{"compound": "the reaction TiI4* → TiI3* + I* on Si-terminated C54-TiSi2(111) precovered with 3.7 N(CH3)2 per nm²", "system": "1.36 nm² cell", "method": "harmonic transition-state theory on optB88-vdW//rev-vdW-DF2", "remark": "the same calculation in rev-vdW-DF2 missed its lab check on clean surfaces' barriers; the surface itself rearranges; the layer rearranges into a higher form than its reference, and a lower one may exist; may be too fast, as any rise to the separated fragments isn't counted", "log₁₀ of the forward rate constant kf (s⁻¹) at 200 °C": -4.0, "log₁₀ of the forward rate constant kf (s⁻¹) at 300 °C": -1.3, "log₁₀ of the forward rate constant kf (s⁻¹) at 400 °C": 0.6, "log10 of the reactive uptake coefficient at 300 °C, excluding site blocking by the layer": -9.9}
{"compound": "reaction Cu(iPr-amd)* → Cu(CH3CH(CH2)NC(CH3)NCH(CH3)CH3)* + H* on Al-terminated θ-CuAl2(001) precovered with 1.1 iPr-amd per nm²", "system": "1.83 nm² cell, iPr-amd: N,N'-diisopropylacetamidinate", "method": "harmonic transition-state theory on RPBE//rev-vdW-DF2", "remark": "may be too fast, as any rise to the separated fragments isn't counted", "log₁₀ of the forward rate constant kf (s⁻¹) at 200 °C": -3.6, "log₁₀ of the forward rate constant kf (s⁻¹) at 300 °C": -0.8, "log₁₀ of the forward rate constant kf (s⁻¹) at 400 °C": 1.1, "log10 of the reactive uptake coefficient at 300 °C, excluding site blocking by the layer": -2.7}
{"compound": "*RuF₅ → *RuF₄ + *F on the Al/Ru-terminated RuAl(110) facet", "method": "harmonic transition-state theory on RPBE//rev-vdW-DF2", "remark": "it probably has a faster way to split; further bonds break past the saddle", "log₁₀ of the forward rate constant kf (s⁻¹) at 200 °C": 13.0, "log₁₀ of the forward rate constant kf (s⁻¹) at 300 °C": 13.1, "log₁₀ of the forward rate constant kf (s⁻¹) at 400 °C": 13.1, "log10(k_rev/s⁻¹) at 300 °C, per site at unit coverages": 5.1, "log10 of the reactive uptake coefficient per gas-surface collision at T = 300 °C": 0.0}
{"compound": "the reaction CHCHO* → C2H2* + O* on Ir(100)", "method": "harmonic transition-state theory on RPBE//rev-vdW-DF2", "log₁₀ of the forward rate constant kf (s⁻¹) at 200 °C": 3.8, "log₁₀ of the forward rate constant kf (s⁻¹) at 300 °C": 5.4, "log₁₀ of the forward rate constant kf (s⁻¹) at 400 °C": 6.5, "log10(k_rev/s⁻¹) at 300 °C, per site at unit coverages": 0.8}
{"compound": "reaction Ru(CH2CHCHCH2)(PhEt)* → Ru(cyclo[C(CHCH3)CHCHCHCHCH])(CH2CHCHCH2)* + H* on Ru(0001)", "system": "PhEt: ethylbenzene", "method": "harmonic transition-state theory on optB88-vdW//rev-vdW-DF2", "remark": "the same calculation in rev-vdW-DF2 missed its lab check on barriers; a bond is so stretched that an adsorbate may be little more than its pieces; the barrier may be far too high, as the path may not begin at the reactant's lowest pose", "log₁₀ of the forward rate constant kf (s⁻¹) at 200 °C": 6.3, "log₁₀ of the forward rate constant kf (s⁻¹) at 300 °C": 7.3, "log₁₀ of the forward rate constant kf (s⁻¹) at 400 °C": 8.1}
{"compound": "SiH₃Cl(a) → SiH₂Cl(a) + H(a) on Si-terminated t-WSi₂(112) predosed to a coverage of 6.4 Br atoms/nm²", "system": "1.24 nm² surface supercell", "method": "harmonic transition-state theory on r2SCAN+rVV10//rev-vdW-DF2", "remark": "the same calculation in rev-vdW-DF2 missed its lab check on clean surfaces' barriers; the surface itself rearranges; the layer has a lower arrangement that the search missed; the layer rearranges into a higher form than its reference, and a lower one may exist", "log₁₀ of the forward rate constant kf (s⁻¹) at 200 °C": -0.3, "log₁₀ of the forward rate constant kf (s⁻¹) at 300 °C": 1.8, "log₁₀ of the forward rate constant kf (s⁻¹) at 400 °C": 3.4}
{"compound": "Si₃H₈* → SiH₃SiHSiH₃* + H* on CoSi(100) (Co/Si-terminated) with 2.6 nm⁻² of preadsorbed acetylacetonate", "system": "1.56 nm² cell, acac: acetylacetonate", "method": "harmonic transition-state theory on RPBE//rev-vdW-DF2", "remark": "an adsorbate has partly split; it may split as it lands", "log₁₀ of the forward rate constant kf (s⁻¹) at 200 °C": 10.9, "log₁₀ of the forward rate constant kf (s⁻¹) at 300 °C": 11.3, "log₁₀ of the forward rate constant kf (s⁻¹) at 400 °C": 11.6}
{"compound": "the reaction Mo(PF3)6* → Mo(PF3)5* + PF3* on Mo(110) precovered with 1.7 PF3 per nm²", "system": "1.75 nm² cell", "method": "harmonic transition-state theory on r2SCAN+rVV10//rev-vdW-DF2", "remark": "the same calculation in rev-vdW-DF2 missed its lab check on clean surfaces' barriers; a lower path, on which other bonds change too, may exist; only an estimate, as no saddle converged; may be too fast, as any rise to the separated fragments isn't counted", "log₁₀ of the forward rate constant kf (s⁻¹) at 200 °C": 0.9, "log₁₀ of the forward rate constant kf (s⁻¹) at 300 °C": 2.9, "log₁₀ of the forward rate constant kf (s⁻¹) at 400 °C": 4.4, "log10 of the reactive uptake coefficient at 300 °C, excluding site blocking by the layer": -7.9}